Simulation summary

formula, space group, case, functional, volume [Å³ per atom]
Nb₃Mo₃PbGe, R3, "ε_[0001] = +1%, uniaxial", r2SCAN meta-GGA, 17.1
SrAg₂SeTe, P3m1, +3% isotropic strain within the (10-10) plane, r2SCAN meta-GGA, 28.0
C₁₀H₈As₃O₆Nb, C2, -, r2SCAN+D3(BJ)-ATM, 13.7
InAl₄AsPSb₃, P1, "P1 ordering, 60% unlike pairs", r2SCAN meta-GGA, 27.0